Calculated properties

Q: What does RPBE give for the In₅NP₂As₂(11-20) surface (#160) (thickness t = 6.2 Å)?
A: The calculated band gap is 0.65 eV.

Task: estimate the DFT-PBEsol result for ordered Sn₀.₈₇₅Si₀.₁₂₅ (#121).
Answer: calculated band gap 0.00 eV

Task: estimate the DFT-PBE result for Mn₄Pt₅Ni₇ intermetallic (#35).
Answer: calculated band gap 0.00 eV

Q: What does PBE0+D3(BJ) give for a sheet of Sc₂F₃Br₃ (#146) (layer count 5) (remark: doubtful: the step to a band edge, which was taken from another method's bands, may not hold here)?
A: The calculated band gap is 1.70 eV.